Formula & Symmetry & Case & Method & Remark & Result \\
\hline
Ba3WO6 & R-3 & - & r2SCAN meta-GGA & - & static dielectric constant 16.8 \\
Mn$_{2}$FeWO$_{6}$ & P1, no. 1 & - & r2SCAN+U & - & mean on site force constant (Mn) 139 N/m; mean on site force constant (Fe) 146 N/m; mean on site force constant (W) 584 N/m; mean on site force constant (O) 200 N/m \\
Mn$_{2}$GaCr$_{3}$S$_{8}$ & R$\bar{3}$m, no. 166 & at 600 K & r2SCAN meta-GGA & - & frequency below which heat is carried in 100 nm grains (50%) 70 cm-1; frequency below which heat is carried in 100 nm grains (90%) 186 cm-1 \\
La$_{2}$NHTe & I$\bar{4}$m2, no. 119 & at 300 K & r2SCAN meta-GGA & - & median speed (heat carriers along the best direction) 1.5 km/s; median lifetime (heat carriers along the best direction) 11 ps \\
KTlCl$_{4}$ & I4$_{1}$/a, no. 88 & - & r2SCAN+rVV10 & - & highest phonon frequency 300 cm-1; highest longitudinal phonon frequency at gamma 300 cm-1; mean phonon frequency 131 cm-1; Debye temperature of the mean phonon frequency 251 K; widest phonon gap 88 cm-1; zero point energy 24.3 meV/atom \\
CaZnSn & P6$_{3}$mc, no. 186 & - & r2SCAN meta-GGA & - & mean linear thermal expansion (100 K) 14.9 ppm/K; mean linear thermal expansion (200 K) 18.5 ppm/K; mean linear thermal expansion (300 K) 19.3 ppm/K; mean linear thermal expansion (400 K) 19.6 ppm/K; mean linear thermal expansion (500 K) 19.8 ppm/K \\
CdAlBiTe & R3m, no. 160 & - & r2SCAN+rVV10 & without LO-TO splitting & highest zone-center phonon frequency 301 cm-1 \\
C$_{8}$H$_{6}$CdCl$_{2}$N$_{4}$ & Cmcm, no. 63 & electrons as charge carriers & r2SCAN with spin–orbit coupling & - & Seebeck coefficient at 300 K (doping 1e+18 per cm³) -697 μV/K; Seebeck coefficient at 300 K (doping 1e+19 per cm³) -498 μV/K; Seebeck coefficient at 300 K (doping 1e+20 per cm³) -300 μV/K; Seebeck coefficient at 300 K (doping 1e+21 per cm³) -100 μV/K \\
Sr$_{3}$Al$_{3}$Ge$_{2}$SbO$_{14}$ & P321, no. 150 & - & HSE06 hybrid DFT & - & electronic permittivity 2.97; refractive index 1.72; birefringence 0.013; reflectance below the gap 0.070; electronic polarisability 28.6 Å³ per formula unit \\
Zn$_{2}$MnS$_{3}$ & Cc, no. 9 & - & r2SCAN meta-GGA & - & isochoric specific heat at 298 K 0.480 J/(g K) \\
cubic SrTiO$_{3}$ & Pm$\bar{3}$m, no. 221 & holes & HSE06 with spin–orbit coupling & - & Seebeck coefficient at 900 K (doping 1e+18 per cm³) 840 μV/K; Seebeck coefficient at 900 K (doping 1e+19 per cm³) 642 μV/K; Seebeck coefficient at 900 K (doping 1e+20 per cm³) 444 μV/K; Seebeck coefficient at 900 K (doping 1e+21 per cm³) 248 μV/K \\
antiperovskite Rb3AuO & Pm-3m & holes & HSE06 with spin–orbit coupling & - & highest power factor over relaxation time (300 K) 52 ×10¹⁰ W/(m K² s); highest power factor over relaxation time (600 K) 95 ×10¹⁰ W/(m K² s); highest power factor over relaxation time (900 K) 120 ×10¹⁰ W/(m K² s) \\